According to r2SCAN+rVV10, Cs3LiPu2Cl9 (P-3m1) has an enthalpy of formation of -2.40 eV atom⁻¹.
According to r2SCAN meta-GGA, orthorhombic intermetallic ZrTa₃ (Cmmm) has an electronic DOS at the Fermi energy of 1.39 per eV per atom.
At the r2SCAN meta-GGA level, monoclinic intermetallic La₄InGa (C2/m) (remark: metallic, and in good metals electrons carry most of the heat) shows a K/μ of 1.68, a longitudinal elastic wave velocity (v_l) of 3.20 km s⁻¹, a transverse wave speed c_T of 1.84 km s⁻¹, a mean sound velocity v_m of 2.05 km s⁻¹, a Debye temperature θ_D of 194 K and a theoretical minimum κ_L of 0.39 W/(m·K).
At the HSE06 hybrid DFT level, K2Na2CeS4 (C2/m) shows a computed electronic band gap of 2.19 eV.